DFT results

formula & symmetry & theory & result \\
\hline
monoclinic NpIn2CoO8 & C2/m & r²SCAN+U & abs(C_Q) for In 158 MHz; highest-frequency In NQR line 25.4 MHz \\
orthorhombic AgScSi & Pnma & r2SCAN meta-GGA & real relative permittivity (n² − k²) at 633 nm 3.3; Im(ε) at 633 nm 27 \\
tetragonal Co5ZrSc4 & P4/mmm & r2SCAN meta-GGA & average net Bader charge per Sc atom 1.43 e; average net Bader charge per Zr atom 1.35 e; average net Bader charge per Co atom -1.42 e \\
Y12MgCu6 & Im-3 & r2SCAN meta-GGA & N_4d(E_F) of Y in states/(eV·Y atom) 0.56; N_3d(E_F) of Cu in states/(eV·Cu atom) 0.058 \\
trigonal ZnSb2O6 & P-31m & r2SCAN meta-GGA & hole eff. mass (ab plane) 12 m0; effective mass of holes in the c direction 1.4 m0 \\
Ac3Ni2ScO9 & P-3m1 & r²SCAN+U & cell volume per atom 12.4 Å3/atom \\
monoclinic Fe7Ba7F34 & C2/m & r²SCAN+U & electron occupation of the 5p subshell per barium atom 6.0; centroid of the occupied Ba 5p PDOS (E_VBM = 0) -11.72 eV; electron occupation of the 3d subshell per iron atom 5.6; centroid of the occupied Fe 3d PDOS (E_VBM = 0) -7.04 eV; electron occupation of the 2p subshell per fluorine atom 5.7; centroid of the occupied F 2p PDOS (E_VBM = 0) -4.77 eV \\
monoclinic SnPd2O6 & C2/m & r²SCAN+rVV10 & m_e* 1.30 m0 \\
cubic Al7Mg & Fm-3m & r2SCAN meta-GGA & L* (CIELAB colour) 95; a* (CIELAB colour) -1; CIELAB b* (+ yellow, − blue) 0.00; chroma C* 2 \\
Ba2NiCuZn6 & Fm-3m & r2SCAN meta-GGA & ħω_p 3.76 eV; rms band velocity at the Fermi level 4.60 ×10⁵ m/s; figure of merit ρ_0λ 17.2 ×10⁻¹⁶ Ω m² \\
tetragonal MnTaY2Si2 & P-4m2 & r2SCAN meta-GGA & 450 nm reflectance 46 %; 550 nm reflectance 44 %; 633 nm reflectance 44 %; 650 nm reflectance 44 % \\
InGa4 & I4/mmm & r2SCAN meta-GGA & density of electronic states at ε_F 0.34 per eV per atom \\